r2SCAN+U gives CaMnTeO6 (space group P312, No. 149) a formation energy from the elements of -2.05 eV per atom.
r2SCAN+rVV10 gives TeSeO (space group P2_1/m, No. 11) a formation energy from the elements of -0.49 eV per atom.
DFT (r2SCAN) predicts that Pu2O2S (space group P-3m1, No. 164) has a formation energy from the elements of -3.12 eV per atom.
r2SCAN+rVV10 gives BiCuP2Se6 (space group R-3, No. 148) a formation energy from the elements of -0.22 eV per atom.
r2SCAN+U gives MnTa2O6 (space group Pbcn) a formation energy from the elements of -3.00 eV per atom.
DFT (r2SCAN) predicts that La2Cu2O2TeSe (space group P4mm, No. 99) has a formation energy from the elements of -2.15 eV per atom.
DFT (r2SCAN) predicts that NaCaIrH6 (space group F-43m, No. 216) has a formation energy from the elements of -0.65 eV per atom.
r2SCAN+rVV10 predicts that ZrS2 (space group P6_3mc, No. 186) has a formation energy from the elements of -1.79 eV per atom. Measurements on ZrS2 (hexagonal, P-3m1) find a formation enthalpy of -577.4 kJ/mol (298 K).
DFT (r2SCAN) predicts that Ba2MoO4 (space group I4/mmm, No. 139) has a formation energy from the elements of -2.71 eV per atom.
r2SCAN+rVV10 gives Cu2CdGeTe2Se2 (space group C2, No. 5) a formation energy from the elements of -0.29 eV per atom.
r2SCAN+rVV10 gives Rb2CuTaSe4 (space group Fddd) a formation energy from the elements of -1.11 eV per atom.
DFT (r2SCAN) predicts that CoCr2Se4 (space group C2/m, No. 12) has a formation energy from the elements of -0.68 eV per atom.